* gaseous Mo(tBu)F5, name: (tert-butyl)pentafluoromolybdenum: binary-encounter-Bethe (BEB) theory on G0W0 levels//ωB97X-D3(BJ) (remark: not checked against measurements) total electron-impact ionization cross section at 12 eV 0.131 Å², total electron-impact ionization cross section at 15 eV 0.924 Å², total electron-impact ionization cross section at 20 eV 4.73 Å², total electron-impact ionization cross section at 30 eV 11.4 Å², total electron-impact ionization cross section at 50 eV 18.0 Å², total electron-impact ionization cross section at 70 eV 20.3 Å²
* gaseous SnCl4(thf), name: tetrachloro(tetrahydrofuran)tin: binary-encounter-Bethe (BEB) theory on G0W0 levels//ωB97X-D3(BJ) (remark: not checked against measurements) total electron-impact ionization cross section at 12 eV 0.302 Å², total electron-impact ionization cross section at 15 eV 3.75 Å², total electron-impact ionization cross section at 20 eV 10.5 Å², total electron-impact ionization cross section at 30 eV 20.2 Å², total electron-impact ionization cross section at 50 eV 27.8 Å², total electron-impact ionization cross section at 70 eV 29.2 Å²
* gaseous B(SiH3)Cl2, name: dichloro(silyl)borane: binary-encounter-Bethe (BEB) theory on G0W0 levels//ωB97X-D3(BJ) (remark: not checked against measurements) total electron-impact ionization cross section at 12 eV 0.158 Å², total electron-impact ionization cross section at 15 eV 1.69 Å², total electron-impact ionization cross section at 20 eV 5.04 Å², total electron-impact ionization cross section at 30 eV 9.50 Å², total electron-impact ionization cross section at 50 eV 12.7 Å², total electron-impact ionization cross section at 70 eV 13.0 Å²
* gaseous Si(GeH3)F3, name: trifluoro(germyl)silane: binary-encounter-Bethe (BEB) theory on G0W0 levels//ωB97X-D3(BJ) (remark: not checked against measurements) total electron-impact ionization cross section at 12 eV 0.0165 Å², total electron-impact ionization cross section at 15 eV 0.681 Å², total electron-impact ionization cross section at 20 eV 2.51 Å², total electron-impact ionization cross section at 30 eV 5.88 Å², total electron-impact ionization cross section at 50 eV 8.82 Å², total electron-impact ionization cross section at 70 eV 9.71 Å²
* gaseous HfCl3(OEt), name: trichloro(ethoxo)hafnium: binary-encounter-Bethe (BEB) theory on Hartree-Fock orbitals with an ωB97M-V threshold (remark: not checked against measurements) total electron-impact ionization cross section at 12 eV 0.172 Å², total electron-impact ionization cross section at 15 eV 1.76 Å²
* gaseous PFBr2, name: dibromofluorophosphine: binary-encounter-Bethe (BEB) theory on G0W0 levels//ωB97X-D3(BJ) (remark: not checked against measurements) total electron-impact ionization cross section at 12 eV 0.491 Å², total electron-impact ionization cross section at 15 eV 2.30 Å², total electron-impact ionization cross section at 20 eV 5.17 Å², total electron-impact ionization cross section at 30 eV 9.01 Å², total electron-impact ionization cross section at 50 eV 11.9 Å², total electron-impact ionization cross section at 70 eV 12.3 Å²
* gaseous SiFClI2, name: chlorofluorodiiodosilane: binary-encounter-Bethe (BEB) theory on G0W0 levels//ωB97X-D3(BJ) (remark: not checked against measurements) total electron-impact ionization cross section at 12 eV 1.04 Å², total electron-impact ionization cross section at 15 eV 3.71 Å², total electron-impact ionization cross section at 20 eV 7.85 Å², total electron-impact ionization cross section at 30 eV 13.2 Å², total electron-impact ionization cross section at 50 eV 16.7 Å², total electron-impact ionization cross section at 70 eV 17.0 Å²
* gaseous RhFCl2, name: dichlorofluororhodium: binary-encounter-Bethe (BEB) theory on G0W0 levels//ωB97X-D3(BJ) (remark: not checked against measurements) total electron-impact ionization cross section at 12 eV 0.195 Å², total electron-impact ionization cross section at 15 eV 1.48 Å², total electron-impact ionization cross section at 20 eV 4.35 Å², total electron-impact ionization cross section at 30 eV 8.35 Å², total electron-impact ionization cross section at 50 eV 11.8 Å², total electron-impact ionization cross section at 70 eV 12.8 Å²
* gaseous NiCl2, name: nickel dichloride: binary-encounter-Bethe (BEB) theory on Hartree-Fock orbitals with an ωB97M-V threshold (remark: not checked against measurements) total electron-impact ionization cross section at 12 eV 0.00588 Å²
* gaseous BH2(tBu), name: (tert-butyl)borane: binary-encounter-Bethe (BEB) theory on G0W0 levels//ωB97X-D3(BJ) (remark: not checked against measurements) total electron-impact ionization cross section at 12 eV 0.181 Å², total electron-impact ionization cross section at 15 eV 1.53 Å², total electron-impact ionization cross section at 20 eV 4.97 Å², total electron-impact ionization cross section at 30 eV 9.96 Å², total electron-impact ionization cross section at 50 eV 13.8 Å², total electron-impact ionization cross section at 70 eV 14.5 Å²
* gaseous SnMe(OMe)3, name: trimethoxo(methyl)tin: binary-encounter-Bethe (BEB) theory on G0W0 levels//ωB97X-D3(BJ) (remark: not checked against measurements) total electron-impact ionization cross section at 12 eV 0.641 Å², total electron-impact ionization cross section at 15 eV 2.35 Å², total electron-impact ionization cross section at 20 eV 6.95 Å², total electron-impact ionization cross section at 30 eV 13.8 Å², total electron-impact ionization cross section at 50 eV 19.7 Å², total electron-impact ionization cross section at 70 eV 21.2 Å²
* gaseous RhF(OH), name: fluoro(hydroxo)rhodium: binary-encounter-Bethe (BEB) theory on G0W0 levels//ωB97X-D3(BJ) (remark: not checked against measurements) total electron-impact ionization cross section at 12 eV 0.272 Å², total electron-impact ionization cross section at 15 eV 1.19 Å², total electron-impact ionization cross section at 20 eV 3.05 Å², total electron-impact ionization cross section at 30 eV 5.67 Å², total electron-impact ionization cross section at 50 eV 8.06 Å², total electron-impact ionization cross section at 70 eV 8.87 Å²